Calculations on tantalum at the niobium position in ZrNbAlC [P6$_{3}$mc, hexagonal] (1 out of 8) with HSE12s yield an electronic DOS in a window of about ±0.4 eV centered on the Fermi energy of 0.276 states/eV per atom. With vdW-DF2, we obtain for Zn substituting for Si in Co2FeSi [Fm-3m] (1 in 8) an electronic DOS in a window of about ±0.4 eV centered on the Fermi energy of 1.059 states/eV per atom, a spin polarization P close to the Fermi level of -62.20 %, a total spin magnetic moment of the cell of 42.81 μ_B and a highest spin moment of any atom of 2.768 μ_B. With DFT (r2SCAN), we obtain for Y$_{4}$PSe$_{2}$S [P2/m, monoclinic] an electronic DOS in a window of about ±0.4 eV centered on the Fermi energy of 0.363 states/eV per atom. With hybrid DFT (HSE06), we obtain for YFeB [P4/nmm, tetragonal] an electronic DOS in a window of about ±0.4 eV centered on the Fermi energy of 0.468 states/eV per atom, a spin polarization P close to the Fermi level of -19.62 % and a highest spin moment of any atom of 1.810 μ_B.